Q: What does r²SCAN's bands fitted to HSE06's (without spin-orbit coupling) give for LiCuSc2O2Se2 [P-4m2] (temperature: 600, bands: hse06, doping: 21)?
A: The band gap of the bands used, in HSE06, negative for an overlap is 2.40 eV.

Q: What does r²SCAN+U give for FeAu2RhO4 [P2/m]?
A: The bulk modulus is 174 GPa.